Calculated properties

Formula  Symmetry  System  Functional  Remark  Result
Sb2Ga2STe4Se  Cm  -  rev-vdW-DF2  -  ΔHf -0.21 eV atom⁻¹
hexagonal Fe6SiGe2  P-62m, #189  (10-10) facet, slab thickness = 5.6 Å  PBEsol+DMFT  -  maximum long-time d-shell magnetic moment in the paramagnetic phase 2.201 Bohr magnetons; largest instantaneous d-shell magnetic moment 2.527 Bohr magnetons
Ag4Cu5  -  film with its surfaces parallel to the (001) planes, ~12 Å thick ({531} of the parent cubic lattice)  HSE03  -  computed E_gap 0.00 eV
orthorhombic TiTaRu2  Cmmm, #65  Ni_Ru center (site 1 of 2), substituted fraction x = 1/12  HSE06  doubtful: it includes the strain energy of another functional's geometry  substitution energy 0.58 eV